Simulation summary

DFT-r2SCAN run on Eu₂O₂Te (I4/mmm) finished: spontaneous magnetization = 1.35 T, spin polarisation at the Fermi level = 75 %
DFT-r2SCAN run on V-Cr-Ga compound VCr₂Ga (Ama2) finished: spontaneous magnetization = 0.098 T, spin polarisation at the Fermi level = -32 %
DFT-r2SCAN run on NaCa₂PuS₄ (sodium calcium plutonium sulfide) (P2/m) finished: spontaneous magnetization = 0.31 T
DFT-r2SCAN run on Mg-Fe-Pd compound MgFe₂Pd₉ (P4/mmm) finished: spontaneous magnetization = 0.61 T, spin polarisation at the Fermi level = -49 %
DFT-r2SCAN run on Ca-La-Rh compound CaLa₃Rh₂ (C2/m) finished: spontaneous magnetization = 0.027 T, spin polarisation at the Fermi level = 7 %
DFT-r2SCAN run on Ni₂Ta₁₁Se₈ (nickel tantalum selenide) (Pnnm) finished: spontaneous magnetization = 0.028 T, spin polarisation at the Fermi level = -4 %
DFT-r2SCAN run on CoNi₂ZnN (cobalt nickel zinc nitride) (P4/mmm) finished: spontaneous magnetization = 0.40 T, spin polarisation at the Fermi level = -6 %
DFT-r2SCAN run on Ba4LaMg5 (P4/mmm) finished: spontaneous magnetization = 0.007 T, spin polarisation at the Fermi level = -5 %
DFT-r2SCAN run on CePtH (cerium platinum hydride) (Cmcm) finished: spontaneous magnetization = 0.20 T, spin polarisation at the Fermi level = 70 %
DFT-r2SCAN run on KLi₄Zn₃F₁₂ (potassium lithium zinc fluoride) (Im-3) finished: spontaneous magnetization = 0.056 T, spin polarisation at the Fermi level = -100 %
DFT-r2SCAN run on U₃Cu₂Sb₃ (uranium copper antimonide) (P6₃/mmc) finished: spontaneous magnetization = 0.51 T, spin polarisation at the Fermi level = 65 %
DFT-r2SCAN run on Fe-Rh compound Fe₉Rh₇ (Pm-3m) finished: spontaneous magnetization = 1.98 T, spin polarisation at the Fermi level = -73 %
DFT-r2SCAN run on Gd-Co compound Gd₂Co₁₇ (R-3m) finished: spontaneous magnetization = 0.69 T, spin polarisation at the Fermi level = -68 % [measured: saturation magnetisation 0.73 T (Th2Zn17 type, 298 K)]
DFT-r2SCAN run on Ni₃VSe₂S₂ (Cmm2) finished: spontaneous magnetization = 0.22 T, spin polarisation at the Fermi level = -66 %
r2SCAN+U run on Tl₂CdUBr₈ (thallium cadmium uranium bromide) (P2/m) finished: spontaneous magnetization = 0.052 T
r2SCAN+rVV10 run on RbNaNbCl₆ (rubidium sodium niobium chloride) (P-31c) finished: spontaneous magnetization = 0.042 T
r2SCAN+U run on V(PO4)(OH) (P-1) finished: spontaneous magnetization = 0.14 T
DFT-r2SCAN run on Pt-Fe-Ga compound Pt₂FeGa (I4/mmm) finished: spontaneous magnetization = 0.71 T, spin polarisation at the Fermi level = -35 %
r2SCAN+U run on Mn2VO4 (P1) finished: spontaneous magnetization = 0.51 T
DFT-r2SCAN run on Ac₆PuO₁₂ (actinium plutonium oxide) (R-3) finished: spontaneous magnetization = 0.067 T
r2SCAN+U run on Cr₂TaO₆ (chromium tantalum oxide) (P-31m) finished: spontaneous magnetization = 0.64 T, spin polarisation at the Fermi level = 100 %
r2SCAN+U run on Rb₃Ag₂UCl₉ (rubidium silver uranium chloride) (C2/m) finished: spontaneous magnetization = 0.051 T
r2SCAN+U+rVV10 run on RbCdTiCl₆ (rubidium cadmium titanium chloride) (Cc) finished: spontaneous magnetization = 0.044 T
r2SCAN+rVV10 run on RbMg₂PuCl₈ (rubidium magnesium plutonium chloride) (P-1) finished: spontaneous magnetization = 0.17 T
r2SCAN+rVV10 run on K₂PuO₂Cl₄ (C2/m) finished: spontaneous magnetization = 0.11 T
r2SCAN+U run on NaAg2NiF6 (P21/c) finished: spontaneous magnetization = 0.27 T, spin polarisation at the Fermi level = -100 %
DFT-r2SCAN run on Cu₂P₃O₉ (Cmcm) finished: spontaneous magnetization = 0.067 T, spin polarisation at the Fermi level = -100 %
DFT-r2SCAN run on Y3Sc (P-6m2) finished: spontaneous magnetization = 0.25 T, spin polarisation at the Fermi level = 0.0 %
r2SCAN+rVV10 run on Ca2Sb (P4/nmm) finished: spontaneous magnetization = 0.12 T, spin polarisation at the Fermi level = 62 %
DFT-r2SCAN run on Sc-Zr-In compound ScZr₅In₃ (P6₃/mcm) finished: spontaneous magnetization = 0.068 T, spin polarisation at the Fermi level = 13 %
r2SCAN+U run on CuMnAsO6 (P-31c) finished: spontaneous magnetization = 0.14 T, spin polarisation at the Fermi level = 100 %
r2SCAN+U+rVV10 run on (NH₄)₂Cu₂P₆O₁₈·8H₂O (P-1) finished: spontaneous magnetization = 0.043 T